DFT results

Task: estimate the MS-B86bl result for BaRhPt$_{2}$Ga$_{4}$ (R$\bar{3}$m).
Answer: near-Fermi-level density of states (DOS, window half-width ≈ 0.4 eV) 0.409 states/eV per atom

Q: What does DFT-PBEsol give for Cr substituting for Ti (site 4 of 5) in Hf2ZrTi5N8 (R3m) (20% Cr)?
A: The near-Fermi-level density of states (DOS, window half-width ≈ 0.4 eV) is 0.365 states/eV per atom, the spin polarisation of the electronic states near the Fermi level is -5.05 %, the cell spin magnetic moment is 1.784 Bohr magnetons and the largest on-site spin moment is 1.842 Bohr magnetons.

Task: estimate the DFT (LDA) result for a neutral missing rubidium atom (v$_{\mathrm{Rb}}$) in RbFe$_{2}$Te$_{3}$ (Cmcm) (24 atoms per supercell).
Answer: near-Fermi-level density of states (DOS, window half-width ≈ 0.4 eV) 0.738 states/eV per atom, cell spin magnetic moment 0.001 Bohr magnetons and largest on-site spin moment 2.268 Bohr magnetons

Task: estimate the DFT-PBEsol result for GeSi6C6Sn (Cm) (remark: doubtful: it relaxed to a cell whose proportions differ from the given one's by over 8%).
Answer: near-Fermi-level density of states (DOS, window half-width ≈ 0.4 eV) 0.089 states/eV per atom